First-principles data

With TASK, we obtain for interstitial H near the interface of nitrided SiO2 on 4H-SiC(11-20) (6.8 Å into the 4H-SiC from interface 2, bonded to 1 C at charge +1, bonded to 4 Si at charge -1) (remark: one site in one model; the same calculation in HSE06 missed its lab check) a transition level above valence band of 4H-SiC (+1/-1) of 1.48 eV.